DFT results

formula	space group	case	theory	remark	surface energy σ [J m-2]
SrCo2Sb2	I4/mmm	(100) surface, 8.6 Å film	PET-OMat-S (machine-learned potential)	-	0.69
SrPd4Si2	P4_2/mnm	(001) surface plane, 7.5 Å thick film	DFT (LDA)	doubtful: it includes the strain energy of another functional's geometry	1.72
MgZr2Rh	P4mm	(110) surface, 9.1 Å film	DFT-r2SCAN	-	1.65
SrCa2N2	P-3m1	(11-20) surface plane, 9.8 Å thick film	mBEEF	doubtful: it includes the strain energy of another functional's geometry	1.06